Simulation summary

Crystal	Functional	Remark	Result	experiment
Zn0.6875Cd0.3125Se/Zn0.5625Cd0.1875Mg0.25S0.4375Se0.125Te0.4375 on Zn0.75Cd0.25Se(001)	HSE06 with spin–orbit coupling	-	conduction band offset ΔE_c (positive if lower in the first layer) 0.437 eV; valence band offset ΔE_v (positive if lower in the second layer) -0.334 eV; theoretical band gap E_g of the first layer 1.91 eV; theoretical band gap E_g of the second layer 2.01 eV	-
Pd(001)/anatase-type TiO₂(101)	r²SCAN+rVV10 with HSE06 band edges	-	n-type Schottky barrier height 0.477 eV	Pd on TiO2: Schottky barrier for electrons = 0.67 eV (initial value in air, before hydrogen exposure)
film of CuAlO₂(101̄0) (P6₃/mmc) on MoSe₂(0001) (P6₃/mmc)	r²SCAN+rVV10 with HSE06 band edges	-	valence band offset ΔE_v (positive if lower in the substrate) -0.727 eV; conduction band offset ΔE_c (positive if lower in the substrate) 1.37 eV	-
HfC(100) (Fm3̄m) deposited on NaF(100) (Fm3̄m), fit 2	r²SCAN+rVV10 with HSE06 band edges	this method failed a lab check: a barrier's change between two metals on one substrate	n-type Schottky barrier height 2.94 eV; p-type Schottky barrier height 5.90 eV	-
Pm-3m Sr3BiN(110) on P-4m2 InGaAs2(100) [zincblende (110)]	r²SCAN+rVV10	-	ideal work of separation 0.629 J m⁻²; minimum interfacial distance 3.06 Å; interface dipole potential -2.11 eV	-
film of BaZnO₂(011̄2) (P3₁21) on Ba₂ZnO₃(010) (C2/c)	r²SCAN+rVV10 with HSE06 band edges	-	valence band offset ΔE_v (positive if lower in the substrate) -0.497 eV; conduction band offset ΔE_c (positive if lower in the substrate) -0.986 eV	-
MoC(101̄1) (P6̄m2) deposited on TiSi₂(111) (Fddd)	r²SCAN+rVV10	-	ideal work of separation 3.51 J m⁻²; minimum interfacial distance 1.93 Å; contact potential difference Φ(film) − Φ(substrate) -0.576 eV	-
CaSnO₃(0001) (R3̄) deposited on LaAlO₃(101̄1) (R3̄c), fit 2	r²SCAN+rVV10	-	ideal work of separation 1.46 J m⁻²; minimum interfacial distance 2.24 Å; interface dipole potential -2.45 eV	-
YGe₃(010) (Cmcm) deposited on CdS(110) (F4̄3m)	r²SCAN+rVV10 with HSE06 band edges	this method failed a lab check: a barrier's change between two metals on one substrate	n-type Schottky barrier height 0.0665 eV; p-type Schottky barrier height 2.04 eV	-
RbGeI₃(110) (Pm3̄m) deposited on Ge(110) (Fd3̄m)	r²SCAN+rVV10	-	ideal work of separation 0.599 J m⁻²; minimum interfacial distance 2.66 Å; interface dipole potential 0.574 eV	-
Nb₅Se₄(100) (I4/m) deposited on InP(110) (F4̄3m)	r²SCAN+rVV10 with HSE06 band edges	this method failed a lab check: a barrier's change between two metals on one substrate	n-type Schottky barrier height 0.371 eV; p-type Schottky barrier height 1.01 eV	-
P63/mmc Mg(0001) on P-3m1 MgO2H2(0001)	r²SCAN+rVV10 with HSE06 band edges	this method failed a lab check: a barrier's change between two metals on one substrate	n-type Schottky barrier height 4.33 eV; p-type Schottky barrier height 2.21 eV	Mg on Mg(OH)2: Schottky barrier for electrons = 2.15 eV (passive film grown on the metal, in electrolyte, internal photoemission)